Computed values

crystal; case; theory; longest Rh-C bond length in the adsorbate [Å]
Rh(acac)(cod) adsorbed on Rh(211) precovered with 11.2 H per nm²; 1.78 nm² cell, acac: acetylacetonate, cod: 1,5-cyclooctadiene; rev-vdW-DF2; 2.15